DFT results

MgHgTe2 (P-4m2)
functional: BLYP
lowest optical phonon frequency at Γ (imaginary shown as negative): 28.63 cm⁻¹

Ag1 Ga1 Ti1 Zn1 (P4mm)
functional: PET-OMAD-S (machine-learned potential)
lowest optical phonon frequency at Γ (imaginary shown as negative): 87.16 cm⁻¹